| Compound | Space group | System | Method | Result |
|---|---|---|---|---|
| TlIn3P4 | P-43m | - | r2SCAN+rVV10, with faces that a learned potential relaxed and DFT didn't | 5 nm particle formation energy from slabs optimized with a machine learning potential rather than DFT -0.041 eV per atom |
| Pb2PdSn3O12 (lead palladium tin oxide) | Cmmm | - | r2SCAN+rVV10 | computed energy band gap 0.78 eV |
| Bi4O5F2 | P21 | - | DD-RSH-CAM with spin-orbit coupling | computed DD-RSH-CAM minimum direct gap minus fundamental gap 0.08 eV |
| Pt4Br7F9 | P1 | - | rev-vdW-DF2 | net spin moment 0.00 Bohr magnetons per atom |
| La8Pd9Se12 (lanthanum palladium selenide) | I-42d | - | DFT (r2SCAN) | density ρ 7.46 g/cm³; E_hull (compound itself excluded from the hull) 132 meV/atom; E_coh 4.89 eV per atom |
| Nb3Ga2 intermetallic | P4/mbm | O_i defect | DFT (r2SCAN) | binding energy of an extra oxygen atom to the host lattice 2.93 eV; relaxation volume Ω_rel of an interstitial oxygen atom 6.7 Å3; change in total magnetic moment of the cell on adding one O atom 0.00 μB |
| K3Ba70(BO3)24P23 | P-3m1 | no spin | DFT (r2SCAN) | enthalpy of formation -2.46 eV per atom |
| Si2S3Cl2 | C2/m | - | optB86b-vdW | enthalpy of formation -0.90 eV per atom |
| HfSn4O10 (hafnium tin oxide) | Cmmm | - | DFT (r2SCAN) | net spin moment 0.00 Bohr magnetons per atom |
| NaBa3Cu2Se3F3 | Pmmn | - | hybrid DFT (HSE06) | cell volume per atom 21.9 Å3/atom |
| Cu2In2O5 (copper indium oxide) | Pna21 | - | r2SCAN+U+rVV10 | net spin moment 0.00 Bohr magnetons per atom |
| ZnHfTeO6 | P312 | - | DFT (r2SCAN) | r2SCAN electronic dielectric constant 4.13 |
| Y4Ag2Sb (yttrium silver antimonide) | I-42d | (112) surface | r2SCAN+rVV10 | specific surface energy 1.17 J/m2 |
| LiAl3As2S2 (010) | Pmc21 | against: water | r2SCAN+rVV10 | ionisation potential from a semi-local functional 5.02 eV; EA (semi-local DFT) 2.77 eV |
| Ag15GaSn7TcSe8S16 | P1 | - | r2SCAN+rVV10 | shear modulus μ 11 GPa; E 31 GPa |
| Y7In3O2 (yttrium indium oxide) | Cmmm | - | DFT (r2SCAN) | shear modulus μ 47 GPa; E 116 GPa |